Calculated properties

c-BN, C–C defect pair (C_N–C_N), charge -1, spin 1/2, about C2v symmetry, nucleus: B with 4 N at 1.55 to 1.57 Å, 3.05 Å from the atom with the most spin, mean of 4 alike by HSE -> quadrupole coupling eQVzz/h of ¹¹B -0.13 MHz, net spin on the atom (in its Voronoi cell) 0.003 electrons, net p spin on the atom (in its PAW sphere) 0.003 electrons